DFT (PBEsol) run on Sc4C (Cmce, no. 64) finished: calculated band-gap energy = 0.0 eV